Simulation summary

At the HSE06 on r2SCAN+rVV10 geometries level, a freestanding (010)-oriented Hf0.5Zr0.5O2 thin film 8 cation layers thick, cut from the ferroelectric orthorhombic Pca2_1 phase (polar axis c, Hf and Zr in alternate planes, in-plane lattice relaxed, with areas as cut, bare) (remark: not checked against measurements; the k-mesh can miss a band edge) shows an average bulk-based EA of the two surfaces of 2.78 eV.
According to one-shot HSE06 on r2SCAN+rVV10 orbitals and geometries, an m-HfO2 (-101) slab in vacuum (P21/c, 8 cation layers) (3 HF adsorbed on each surface per 35 Å² cell) (remark: not checked against measurements; sensitive to the arrangement of H; the k-mesh can miss a band edge) has an average bulk-based EA of the two surfaces of 3.00 eV.
According to r2SCAN+rVV10, a free-standing (-111) film of 5 cation layers cut from monoclinic (P21/c) ZrO2 (bare) (remark: not checked against measurements; the k-mesh can miss a band edge) has an average bulk-based EA of the two surfaces of 3.01 eV.